First-principles data

r2SCAN meta-GGA predicts that ZrNb$_3$Si$_2$C$_6$ (space group P3m1) has a length of lattice vector a of 3.309 Å and a c lattice constant of 16.79 Å.